compound	symmetry	system	method	atomic volume [A^3/atom]
Sc2InN3	P-3m1	+3% biaxial strain in the (0001) plane	r2SCAN+D3(BJ)	12.2